First-principles data

We ran DFT-LDA on Ag5Al7 (Pm) and found that its D(E) averaged from about 0.4 eV below to about 0.4 eV above EF is 0.297 states/eV per atom.
We ran HSE12s on the point defect Sn_{Ga} (site 2 of 3) in Ca2Pd3AuGa4 (C222) (substituted fraction x = 1/12) (remark: doubtful: the cells may differ in a second way, such as a distortion that only some of them made, so their differences needn't come from the stated change) and found that its D(E) averaged from about 0.4 eV below to about 0.4 eV above EF is 0.415 states/eV per atom.
When the neutral point defect Sn_{i} in Hf4SnC2As (P-6m2) (32 atoms per supercell) is calculated with DFT (PBEsol) (remark: doubtful: the average over energy may be far from the value at the Fermi level itself, and can even change the other way), the D(E) averaged from about 0.4 eV below to about 0.4 eV above EF is 0.359 states/eV per atom.
When HfZrTaTeSe5 (Cm) is calculated with r²SCAN+rVV10, the D(E) averaged from about 0.4 eV below to about 0.4 eV above EF is 0.365 states/eV per atom and the energy relative to the composition-weighted average of HfZrTaTe6 and HfZrTaSe6 in their Cm forms is 11.80 meV per atom.
We ran HSE06 hybrid DFT on La4PtSeS2 (Imma) and found that its D(E) averaged from about 0.4 eV below to about 0.4 eV above EF is 0.515 states/eV per atom.
When the neutral point defect B_{i} in Ti6NO (P-31c) (64 atoms per supercell) is calculated with MVS, the D(E) averaged from about 0.4 eV below to about 0.4 eV above EF is 0.548 states/eV per atom.
We ran DFT (PBEsol) on the point defect Pb_{Mo} in B2 MoW (Pb doping level: 25%) and found that its D(E) averaged from about 0.4 eV below to about 0.4 eV above EF is 0.926 states/eV per atom.
When Ca3RhSn3 (C2/m) is calculated with rVV10, the D(E) averaged from about 0.4 eV below to about 0.4 eV above EF is 0.474 states/eV per atom.
When the point defect In_{Sn} (6-fold site) in CaSn2 (R-3m) (In doping level: 6.25%) is calculated with HSE06 hybrid DFT, the D(E) averaged from about 0.4 eV below to about 0.4 eV above EF is 0.101 states/eV per atom.
When the neutral point defect H_{i} in WRuNi2 (P4/mmm) (32 atoms per supercell) is calculated with r2SCAN meta-GGA, the D(E) averaged from about 0.4 eV below to about 0.4 eV above EF is 0.696 states/eV per atom.
We ran vdW-DF on Co5Cu3Al2 (Pm) and found that its D(E) averaged from about 0.4 eV below to about 0.4 eV above EF is 1.002 states/eV per atom, its spin polarization P close to the Fermi level is -55.76 % and its largest atomic spin magnetic moment is 1.578 Bohr magnetons.
We ran mBEEF on MnAl2Si (P63/mmc) and found that its D(E) averaged from about 0.4 eV below to about 0.4 eV above EF is 0.451 states/eV per atom.
When the neutral point defect V_{Al} in Zr6InAl (Pm-3) (32 atoms per supercell) is calculated with HSE06 hybrid DFT, the D(E) averaged from about 0.4 eV below to about 0.4 eV above EF is 0.886 states/eV per atom.
We ran HSE06 hybrid DFT on a neutral Ag interstitial in Sr2MgAg3Al4 (P-4m2) (30-atom cell) and found that its D(E) averaged from about 0.4 eV below to about 0.4 eV above EF is 0.419 states/eV per atom.
We ran HSE06 hybrid DFT on Ti6GaSi (P-6m2) and found that its D(E) averaged from about 0.4 eV below to about 0.4 eV above EF is 0.514 states/eV per atom.
We ran HSE06 hybrid DFT on LaPt2ZnSi (P4/nmm) and found that its D(E) averaged from about 0.4 eV below to about 0.4 eV above EF is 0.544 states/eV per atom.